First-principles data

HfTi2N4 [Cmcm], (011) surface by DFT (PBEsol) -> work function φ 5.55 eV
(105)-oriented ThCr2Si2-type LaCo$_2$Si$_2$ surface by r2SCAN meta-GGA -> work function φ 3.22 eV
La5Al2 [C2/c], (110) surface by r2SCAN meta-GGA -> work function φ 2.91 eV
K4Au8Ga [C2/m], (001) surface by r2SCAN meta-GGA -> work function φ 3.46 eV
(210)-oriented ZrRh$_3$B surface [Pm$\bar{3}$m] by r2SCAN meta-GGA -> work function φ 4.03 eV
(21$\bar{3}$0)-oriented C14 TiMn$_2$ surface by r2SCAN meta-GGA -> work function φ 3.90 eV
LaPd2Ga3 [P6/mmm], (11-21) surface by r2SCAN meta-GGA -> work function φ 3.84 eV
Ta3Te2 [P-3m1], (0001) surface by r²SCAN+D4 -> work function φ 4.60 eV
(112)-oriented CrB-type HfAl surface by r2SCAN meta-GGA -> work function φ 4.01 eV
(101)-oriented HfPdGe surface [Pnma] by r2SCAN meta-GGA -> work function φ 4.01 eV
(110)-oriented HfRu$_3$B surface [Pm$\bar{3}$m] by r2SCAN meta-GGA -> work function φ 4.36 eV
(221)-oriented orthorhombic Ti$_3$Sn surface by r2SCAN meta-GGA -> work function φ 3.99 eV